- RbTlUO4 (I4mm): r2SCAN shifted to the HSE06 gap + spin-orbit coupling index of refraction at 589 nm for light polarized perpendicular to the c-axis 2.05, nc(589 nm) 2.06
- KAgCr2O7 (Pnma): r2SCAN shifted to the HSE06 gap refractive index for 589 nm light polarised parallel to the a-axis 2.23, refractive index nb at 589 nm 3.27, nc(589 nm) 2.20
- CsNa2SbS4 (I-42m): r2SCAN+rVV10 shifted to the HSE06 gap index of refraction at 589 nm for light polarized perpendicular to the c-axis 2.07, nc(589 nm) 2.04
- Cs2CuBrCl6 (I4/mmm): r2SCAN+rVV10 shifted to the HSE06 gap index of refraction at 589 nm for light polarized perpendicular to the c-axis 0.83, nc(589 nm) 2.42
- CsNpGe2Br8 (R-3): r2SCAN+rVV10 shifted to the HSE06 gap index of refraction at 589 nm for light polarized perpendicular to the c-axis 2.03, nc(589 nm) 1.95
- PbTe (Cm): r2SCAN+rVV10 shifted to the HSE06 gap principal refractive index at 589 nm (10° from a) 5.49, refractive index nb at 589 nm 5.61, refractive index approximately perpendicular to (001) at a wavelength of 589 nm 5.90; vs experimental value: PbTe (Fm-3m): refractive index = 5.5 (at 10600 nm, 298 K)
- ordered Rb0.5Li0.5GaH4 (R-3): r2SCAN shifted to the HSE06 gap index of refraction at 589 nm for light polarized perpendicular to the c-axis 1.71, nc(589 nm) 1.70
- Y2CoMnO6 (P21/c): r2SCAN+U shifted to the HSE06 gap RI at 589 nm (14° from the c axis) 2.47, principal refractive index at 589 nm (21° from a) 2.49, refractive index nb at 589 nm 2.54
- VP2O7 (C2/c): r2SCAN+U shifted to the HSE06 gap index of refraction at 589 nm approximately perpendicular to the bc-plane 1.65, RI at 589 nm (5° from the c axis) 1.67, refractive index nb at 589 nm 1.84
- C4H13Cl2N5O2 (C2/c): r2SCAN+rVV10 shifted to the HSE06 gap principal refractive index at 589 nm (20° from a) 1.53, refractive index nb at 589 nm 1.75, RI at 589 nm (40° from the c axis) 1.88
- KCdP3O9 (P-6c2): r2SCAN shifted to the HSE06 gap index of refraction at 589 nm for light polarized perpendicular to the c-axis 1.56, nc(589 nm) 1.58
- Sr2B2S5 (P1): r2SCAN+rVV10 shifted to the HSE06 gap principal refractive index at 589 nm (41° from a) 1.92, n(589 nm) at 46° from the b axis 2.19, RI at 589 nm (26° from the c axis) 2.23